DFT results

When ordered Mg0.75Zn0.25O (P-6m2) is calculated with DFT (PBEsol), the V/N is 11.1 Å^3/atom.

We ran DFT (PBEsol) on ordered Sn0.6Ge0.1Si0.3 (Cm) and found that its V/N is 28.5 Å^3/atom.